crystal  symmetry  system  functional  result
Mg2Be3CN2  P63/mmc  -  r2SCAN  crystallographic density D_x 2.89 g cm⁻³; cohesive energy (E_coh) 4.71 eV per atom
Ti4In3B2  C2/m  -  r2SCAN  ΔH_f -0.5 eV per atom
Os5Mo2Th3  R-3m  -  r2SCAN  computed energy gap 0.0 eV
ZrCeBa2O6  R-3  -  HSE06  computed energy gap 4.3 eV
Sn2ZnCa  R-3m  -  r2SCAN  ΔH_f -0.4 eV per atom
WMgNa4O6  C2/m  -  r²SCAN+rVV10  K_0 92 GPa
BeFe5B2(101)  I4/mcm  -  r2SCAN  WF 4.3 eV
TaTiTbN4  Pnma  -  r2SCAN  atomic volume 11 Å3/atom
MgB2C2  Cmce  -  r2SCAN  atomic volume 10 Å3/atom
MgB12H9(10-11)  P-3m1  -  r2SCAN  surface energy σ 0.7 J m-2
MoSiO5  P21/c  -  r²SCAN+rVV10  magnetic moment 0.0 μB/atom
Ti3Nb2Mn6Sn  P-3m1  double counting: fixed, bands: r2scan, kelvin: 600  r²SCAN+DMFT at 600 K with a fixed double counting  magnetic-ion share of the DMFT DOS at the gap edge where that share is smaller (0 if gapless or if a wide band sets the gap) 0.00 %
Ir2Sc6B  P4/mmm  -  r2SCAN  atomic volume 19 Å3/atom
TiCu3P2  P2/m  -  r²SCAN+rVV10  crystallographic density D_x 6.06 g cm⁻³; energy relative to competing phases 26 meV/atom; cohesive energy (E_coh) 4.55 eV per atom; DOS(E_F) 0.22 per eV per atom
CsAuHg  Pnma  -  HSE06  computed energy gap 1.1 eV
Au6CaSr8O12  C2/m  -  r2SCAN  atomic volume 18 Å3/atom